Simulation summary

Ir thermal ALD on Ir(111) with Ir(acac)3 as precursor, O2 as first co-reactant and H2 as second co-reactant, doses: 10 Pa for 2 s then 100 Pa for 10 s then 100 Pa for 10 s, with 5 s purges, acac: acetylacetonate by a mean-field microkinetic model on rev-vdW-DF2 (worse than guessing on published processes) (remark: this model missed its lab check; the model has no sink for the precursor's carbon, so any that stays limits growth; no growth of Ir; that may be false, as this functional puts deposition too far uphill) => net Ir growth per cycle (100 °C) 0.014 atoms/nm²